With r2SCAN meta-GGA, we obtain for tetragonal HfNi2ZnAl4 (I4/mmm) an absorption cross section per unit volume of a small sphere in water from 400 to 700 nm of 13 μm²/μm³ and an absorption cross section per unit volume of a small sphere in water from 700 to 1350 nm of 6.7 μm²/μm³.